First-principles data

OH-terminated wurtzite ZnO(0001) with a bridging hydroxyl density of 5.6 nm⁻², reaction C4H9S* → C4H8 + SH* at a full inhibitor layer of butanethiol (bound by BuSH + OH* → C4H9S* + H2O; 5.5 per nm²), supercell area of 1.44 nm² by optB88-vdW//r2SCAN+rVV10 (remark: r2SCAN+rVV10 missed its lab check on layers' densities and losses; the polar slab has an unscreened field) -> activation barrier 2.75 eV, reaction energy (to the adsorbed products) 0.88 eV, reaction energy (to the separated products) 1.49 eV, desorption energy of the gaseous product 0.60 eV
O-Mo(C6H6)(C6H6·H)*-decorated amorphous Ta2O5 (4.7 OH per nm²), made by O-H* + Mo(C6H6)2 → O-Mo(C6H6)(C6H6·H)*, reaction Mo(C6H6)(C6H6·H)* + H2 → Mo(C6H6·H)(H2)* + C6H6 (with the co-reactant's H-H bond parted), supercell area of 1.27 nm² by rev-vdW-DF2//r2SCAN+rVV10 (remark: not checked against measurements; a lower path may exist; from a constrained structure, not a true saddle; one patch of a glass that a learned potential made; the slab has a lower form) -> activation barrier (from the adsorbed state) 1.11 eV, transition-state energy (relative to the separated reactants) 1.04 eV
amorphous Al2O3 with 7.2 F per nm², reaction Ru(dmbd)(CO)3 → Ru(dmbd)(CO)2* + CO (Ru(dmbd)(CO)3 = tricarbonyl(2,3-dimethylbutadiene)ruthenium), 1.11 nm² cell by optB88-vdW//r2SCAN+rVV10 (remark: r2SCAN+rVV10 missed its lab check on barriers; one patch of a glass that a learned potential made; the slab has a lower form) -> activation barrier (from the adsorbed state) 1.49 eV, transition-state energy (relative to the separated reactants) 0.13 eV
hydroxylated monoclinic HfO2(-111) slab with a terminal OH density of 2.3 nm⁻² and a bridging OH density of 2.3 nm⁻², reaction Ru(dmbd)(CO)3 → Ru(dmbd)(CO)2* + CO (Ru(dmbd)(CO)3 = tricarbonyl(2,3-dimethylbutadiene)ruthenium), supercell area of 1.31 nm² by r2SCAN+rVV10 (remark: this method missed its lab check on barriers) -> activation barrier (from the adsorbed state) 1.55 eV, transition-state energy (relative to the separated reactants) 0.42 eV